DFT results

## MoTi₄Si₃ (space group Cmmm), under an applied pressure of 8 GPa
DFT (LDA) results
average DOS within approximately ±0.2 eV of the Fermi level: 0.863 states/eV per atom